Calculated properties

DFT-r2SCAN gives a Ga atom (bonded to 5 O; 3.81 Å from the defect) at an O vacancy holding one H (charge +1; as H on metal; the missing O was bonded to 1 In, 1 Ga and 2 Zn; nearest metals Ga at 1.9 Å, Zn at 2.1 Å, Zn at 2.5 Å, In at 2.6 Å and Ga at 3.5 Å) in amorphous InGaZnO4 quenched at 3 K/ps (remark: such values missed their lab check; a learned potential made the glass) a quadrupole interaction constant C_Q of the ⁷¹Ga nucleus of -16.3 MHz and an EFG asymmetry parameter η of 0.51.